Simulation summary

Task: estimate the PBEsol result for In3Al3P4As2 [Cm] ((010) in-plane biaxial strain of +0.8%).
Answer: reciprocal of the direction-averaged inverse hole effective mass 0.238 m_e, energy relative to the unstrained structure 1.278 meV atom⁻¹ and avg. in-plane stress (+ = tension) 1.100 GPa

Q: What does mBJ give for ZnTe [R3m]?
A: The reciprocal of the direction-averaged inverse hole effective mass is 0.332 m_e.
In the lab, ZnTe (F-43m) shows a hole mass of 0.6 m_e (300 K).